First-principles data

Compound, Space group, Case, Theory, Result
HfSc2Mg, R-3m, -, r2SCAN, lattice constant a 3.230 Å; lattice constant c 31.48 Å; density 5.126 g/cm³; mean distance to the nearest neighbour 3.168 Å; shortest distance between two atoms 3.148 Å
CeMnSi, P4/nmm, "Ga substituting for Si, 1 in 8", r2SCAN, lattice constant a 4.175 Å; lattice constant c 6.406 Å; mean distance from the doped site to its 4 nearest neighbours 2.469 Å; change in volume per atom 0.731 %